Calculated properties

One NH3 molecule in As$_2$Se$_3$ in the amorphous state (single-cell bottleneck, center-to-nearest-atom distance 2.27 Å in the pristine glass, closest approach 2.64 Å between H and Se) was studied in r²SCAN on r²SCAN+rVV10 geometries (remark: not checked against measurements; a learned potential made the glass; a lower path may be missing), where its permeation barrier (highest point on the lowest-barrier path through the glass, relative to the free gas) equals 0.64 eV and its energy barrier for diffusion along the easiest path through the glass (highest point minus lowest-energy site) equals 1.20 eV.

The band of the symmetric Ru-C stretch of CH bonded to two C and Ru (one mode per cell) at the reacting site before the step O-Ru(C5H5)* + H2O → O-Ru(OH)* + CpH (earlier: RuCp2 binds at O-H and loses Cp as CpH) on (101) surface of α-cristobalite SiO$_2$ with 4.9 Q³ silanols/nm² (1.6 nm² per periodic cell) was studied in rev-vdW-DF2 (remark: such values missed their lab check in r2SCAN+rVV10; less sure, as it couples to atoms that were held), where its harmonic frequency equals 421 1/cm.

Within r²SCAN, an O atom (bonded to 4 In; 3.72 Å from the defect) at an O vacancy (charge 0; the missing O was bonded to 3 In and 1 Zn; nearest metals In at 2.0 Å, In at 2.2 Å, In at 2.5 Å, Zn at 3.3 Å and In at 3.5 Å) in amorphous oxide of In and Zn in the atomic ratio 5:1 (remark: not checked against measurements; a learned potential made the glass; it may ionize in a larger cell; with the core hole its sign may differ) is found to have a ΔE$_B$(O 1s, initial state) with respect to the pristine-film O average of 0.04 eV and an O 1s binding energy shift without final-state effects, relative to the same atom in the absence of the defect of 0.07 eV.

Within LAK on r²SCAN geometries, a Ga atom (bonded to 4 O at 1.83 to 1.88 Å) (the higher in coupling of 2 such) in Ga$_2$O$_3$ in the amorphous state (melt-quench model no. 5, without defects) (remark: such values missed their lab check; a learned potential made the glass) is found to have a nuclear quadrupole coupling constant C_Q of ⁷¹Ga of 11.8 MHz.

The etch step (*Ge)2(*GeH)GeH + H2O(g) → (*Ge)2GeH(OH) + *GeH2 (H2O breaking the Ge-Ge dimer bond) on H-terminated Ge(100)-(2×1) (one H per dimer atom) (A$_{cell}$ = 1.28 nm²) was studied in transition-state theory on rev-vdW-DF2//r²SCAN+rVV10 (remark: r2SCAN+rVV10 missed its lab check on barriers), where its log10 k (k in s⁻¹, reaction from the adsorbed state, 25 °C) equals -8.4 and its log10 k (k in s⁻¹, reaction from the adsorbed state, 250 °C) equals 0.2.

The band of the Al-O stretch of OH bonded to Al and Hf (one mode per cell) at the reacting site after the step O-H* + Hf(NMe2)4 → O-Hf(NMe2)3* + HNMe2 on (10$\bar{1}$0) surface of AlN with one OH group bonded to each outermost aluminum and one hydrogen atom to each outermost nitrogen (0.9 nm² per periodic cell) was studied in r²SCAN+rVV10 (remark: noisy force constants; the product may have lower forms), where its harmonic frequency equals 756 1/cm and its harmonic band position after H → D exchange equals 730 1/cm.

Hf on Y's site in cubic Y2O3 (space group Ia-3) (on the Y site with 6 O neighbours at a mean 2.28 Å, net spin 1 μB at charge 0 and 0 μB at charge -1, in a metastable form at charge 0) was studied in r²SCAN (remark: from an extrapolated curve; such values missed their lab check), where its structural relaxation energy of the q = -1 state from the atomic positions of the q = 0 state equals 0.80 eV and its electron–phonon coupling strength (Huang–Rhys factor) in charge state -1, from the geometry of charge state 0 equals 31.

Within RPBE, diffusion of the interstitial H along the coincidence interface of Si-terminated CoSi2(111) with Ta-terminated WC-type TaN(0001) (coincidence-site match of 7:12 surface cells, θ = 10.9°, TaN strain -2.2%, -2.2%) (remark: the same calculation in r2SCAN missed its lab check; an idealized interface) is found to have a migration barrier E$_m$, [$\bar{1}$01] direction of 1.08 eV, a migration barrier E$_m$, [1$\bar{2}$1] direction of 1.08 eV, a lowest activation energy for migration along the boundary minus that in the bulk of 0.87 eV and a migration barrier in the easiest direction minus the bulk's, plus the segregation energy of -0.32 eV.

Within harmonic transition-state theory on rev-vdW-DF2, the reaction HCl* → Cl* + H* on Ir(111) precovered with 7.8 Cl per nm² (1.03 nm² cell) (remark: this method missed its lab check on clean surfaces' barriers; the search may have missed a lower arrangement of the layer) is found to have a lg(k$_{fwd}$/s⁻¹) at 200 °C of 5.8, a lg(k$_{fwd}$/s⁻¹) at 300 °C of 6.8, a lg(k$_{fwd}$/s⁻¹) at 400 °C of 7.5, a 300 °C reverse rate constant per site at unit coverages, log10(k/s⁻¹) of 8.4 and a decadic logarithm of the reactive sticking coefficient at 300 °C in the absence of blocking by the layer of -5.8.

a shorted capacitor of wurtzite Al0.67Sc0.33N (0001) between Al(111) electrodes (8 cation planes thick, ordered alloy with zigzag chains of the rarer cation, fcc Al strained to fit the film, abrupt single-domain model, polarized from bottom to top, with one N vacancy in the layer of cation plane 3 from the bottom, one per 55 Å², neutral cell, planes counted from the interface that the polarization points away from) was studied in r²SCAN+rVV10 (remark: not checked against measurements; an electrode reconstructed), where its shift of the local bands in cation layer 1 caused by the defect, measured from the Fermi energy equals -0.18 eV, its shift of the local bands in cation layer 2 caused by the defect, measured from the Fermi energy equals -0.27 eV, its shift of the local bands in cation layer 3 caused by the defect, measured from the Fermi energy equals -0.67 eV, its shift of the local bands in cation layer 4 caused by the defect, measured from the Fermi energy equals -0.41 eV, its shift of the local bands in cation layer 5 caused by the defect, measured from the Fermi energy equals -0.33 eV and its shift of the local bands in cation layer 6 caused by the defect, measured from the Fermi energy equals -0.23 eV.

P-4m2 Si$_3$Ge with 1.9×10²⁰ In atoms/cm³ occupying 0.521% of the Si positions (ordered alloy host, neutral periodic dopants, site surrounded by 2 Si and 2 Ge, undoped r2SCAN lattice kept, Wyckoff site symmetry mm2, no SOC) was studied in r²SCAN (remark: not checked against measurements; another form is close in energy, and other methods may prefer it), where its number of free holes per dopant atom equals 1.

Within a collision-limit estimate on ωB97M-V//PBE0-D3(BJ), the gas-phase reaction HfCl3(OSiH3) → HfCl2(OSiH3) + Cl (remark: not checked against measurements) is found to have a log10(k∞,max/s⁻¹) at 200 °C of -38.9, a log10(k∞,max/s⁻¹) at 300 °C of -29.1 and a log10(k∞,max/s⁻¹) at 400 °C of -22.2.

Within ωB97X-D3(BJ), the transition state of the gas-phase protolysis Ti(CH3)(NH2)Cp2 + NH3 → Ti(NH2)2Cp2 + CH4 (singlet path) is found to have a r(H–C) for the bond being formed of 1.71 Å and a forming-bond H-C Mayer BO of 0.37.

In replacing Hf (In$_{Hf}$) in polar orthorhombic hafnium(IV) oxide (space group Pca2$_1$) was studied in HSE (remark: the host's gap may be too narrow; not checked against measurements), where its transition level (1+/1-) above E$_v$ equals 0.83 eV and its transition level (1+/1-) below E$_c$ equals 5.27 eV.

Within r²SCAN ΔSCF, an O atom (neighbours Ga at 1.88 Å (which has 4 O), Ga at 1.91 Å (4 O), Zn at 1.91 Å (3 O); 2.35 Å from the defect) at an O vacancy (charge +2; the missing O was bonded to 1 Ga and 3 Zn; nearest metals Ga at 2.1 Å, Zn at 2.2 Å, Zn at 2.3 Å, Zn at 2.4 Å and Zn at 3.7 Å) in amorphous oxide of Ga and Zn in the atomic ratio 1:1 (remark: not checked against measurements; a learned potential made the glass; without the cell's charged background, about 0.2 eV higher per unit of positive charge) is found to have an E$_B$(O 1s) − ⟨E$_B$(O 1s, defect-free film)⟩ of 0.75 eV.

An O atom (bonded to 2 Ga and 1 Zn; 2.89 Å from the defect) at an O vacancy holding one H (charge -1; as H on metal; the missing O was bonded to 1 In, 1 Ga and 2 Zn; nearest metals Zn at 1.9 Å, Zn at 2.0 Å, Ga at 2.2 Å, In at 2.2 Å and Ga at 3.4 Å) in amorphous In-Ga-Zn oxide (In:Ga:Zn = 1:4:1) was studied in r²SCAN (remark: not checked against measurements; a learned potential made the glass; metals trap two of the electrons, and in HSE06 such forms are almost never as stable as charge +1; includes a lasting rearrangement of the glass; without the cell's charged background, about 0.2 eV higher per unit of positive charge; with the core hole its sign may differ), where its ΔE$_B$(O 1s, initial state) with respect to the pristine-film O average equals 0.18 eV and its O 1s binding energy shift without final-state effects, relative to the same atom in the absence of the defect equals 0.09 eV.

Within r²SCAN on HSE06 geometries, Ca on Al's site next to Si on Al's site in alpha-Al2O3 (space group R-3c) (charge +1, spin 1/2, about C1 symmetry) is found to have a total net spin on aluminum atoms of -0.01 electrons, a total net spin on calcium atoms of 0.01 electrons, a total net spin on oxygen atoms of 1.00 electrons and a total net spin on silicon atoms of 0.00 electrons.

a ferroelectric o-phase (Pca21) Hf$_{0.5}$Zr$_{0.5}$O$_2$ (001) layer between two grounded Mo (110) contacts (8 cation planes, ordered alloy film, bcc Mo strained in-plane to the film, monodomain with abrupt interfaces, P from cubic fluorite, up-polarized (bottom to top), one interstitial H between planes 6 and 7 of cations from the bottom, density one per 79 Å², neutral cell, planes numbered from the interface P points away from) was studied in r²SCAN+rVV10 (remark: not checked against measurements), where its LDOS at E$_F$ (cation plane 1) equals 0.098 per eV per cation, its LDOS at E$_F$ (cation plane 2) equals 0.0062 per eV per cation, its LDOS at E$_F$ (cation plane 3) equals 0.00034 per eV per cation, its LDOS at E$_F$ (cation plane 4) equals 3e-05 per eV per cation, its LDOS at E$_F$ (cation plane 5) equals 5.4e-05 per eV per cation and its LDOS at E$_F$ (cation plane 6) equals 0.00082 per eV per cation.

An O atom (bonded to 2 In, 1 Ga and 1 Zn; 3.63 Å from the defect) at interstitial H (charge +1; as a hydroxyl; nearest metals Ga at 2.4 Å, In at 2.5 Å, Zn at 2.6 Å, Zn at 2.7 Å and In at 3.2 Å) in non-crystalline In–Ga–Zn oxide with [In]:[Ga]:[Zn] = 2:1:3 was studied in r²SCAN (remark: not checked against measurements; a learned potential made the glass; includes a lasting rearrangement of the glass; without the cell's charged background, about 0.2 eV higher per unit of positive charge; with the core hole its sign may differ), where its ΔE$_B$(O 1s, initial state) with respect to the pristine-film O average equals 0.33 eV and its O 1s binding energy shift without final-state effects, relative to the same atom in the absence of the defect equals 0.00 eV.

Within a mean-field microkinetic model on rev-vdW-DF2 (worse than guessing on published processes), thermal ALD, NiCp(NO)/NH$_3$/H$_2$, Ni on Ni(111) (doses: 10 Pa for 2 s then 100 Pa for 10 s then 100 Pa for 10 s, with 5 s purges) (remark: this model missed its lab check; may miss an oxide, with no Hubbard U; the model has no sink for the precursor's carbon, so any that stays limits growth; self-limited growth) is found to have a net Ni atom uptake per ALD cycle at 300 °C of 3.0 atoms/nm² and a net Ni atom uptake per ALD cycle at 400 °C of 3.9 atoms/nm².

Within RPBE//rev-vdW-DF2, AlH(CH$_3$)$_2$I* → AlH(CH$_3$)$_2$* + I* on Al/Cu-terminated θ-CuAl$_2$(101) (remark: a bond is so stretched that an adsorbate may be little more than its pieces; the barrier may be far too high, as the path may not begin at the reactant's lowest pose) is found to have an activation energy from the adsorbed reactant of 0.35 eV.

Within GGA-PBEsol, Nb solute substituting for Al at the edge dislocation with Burgers vector 1/2⟨110⟩ in aluminium (space group Fm$\bar{3}$m) (dislocation with b = 1/2⟨110⟩ lying along ⟨112⟩ in the (111) slip plane, defect–image distance 9.8 Å along the line) is found to have a d$_{NN}$(Nb) in the bulk of 2.81 Å and a Löwdin partial charge of Nb in bulk material of 0.12 e.

Within CCSD(T)//ωB97X-D3(BJ), the addition reaction RuO$_4$ + H$_2$S → RuO$_3$(OH)(SH) in the gas phase (remark: not checked against measurements; a species has a lower, rearranged form; a ground state's spin is unsure) is found to have a reaction enthalpy ΔH$_r$ (298 K) of 51.2 kJ/mol.

Within HSE, a complex of Ga replacing Si and a vacancy on the C sublattice (Ga$_{Si}$–V$_{C}$) in 4H-carborundum (energetically preferred configuration in each charge state) (remark: not checked against measurements) is found to have a relaxation volume in charge state -1 with the Fermi level at the valence band maximum of 1.5 Å³, an Ω$_{rel}$ for q = -1 with E$_F$ at the conduction-band minimum of 1.1 Å³, a sensitivity of the defect formation energy to biaxial tensile strain in the (001) plane, charge state -1, electron chemical potential at the VBM of 21 meV/%, a lowest slope of formation energy vs. tensile strain among defect orientations, uniaxial stress along [100], charge -1, Fermi level at the valence band maximum of -61 meV/% and a maximum strain derivative of the defect formation energy over orientations, uniaxial tension along [100], charge state -1, Fermi level at the VBM of 81 meV/%.